Computed values

formula & symmetry & method & N(E) within ~0.4 eV of E$_F$ [states/eV per atom] & spin polarisation of the electronic states near the Fermi level [%] & largest normal-mode wavenumber at the simulation cell's Brillouin-zone center [1/cm] & maximum spin magnetic moment on a single atom [μ_B] \\
\hline
CuCo$_2$Ni$_2$ & C2/m & DFT (PBEsol) & 1.070 & -54.06 & 297.7 & 1.651 \\